Ta2Nb2AsP3 [Pmm2] / r2SCAN / lattice parameter a: 3.350 Å / lattice parameter b: 3.367 Å / c-axis lattice parameter: 11.52 Å
B19 MoPt, Au on the Pt site, 25% Au / PBEsol / lattice parameter a: 4.481 Å / lattice parameter b: 2.734 Å / c-axis lattice parameter: 4.934 Å / average distance from the dopant site to its 12 nearest neighbors: 2.784 Å / change in cell volume per atom: 1.603 %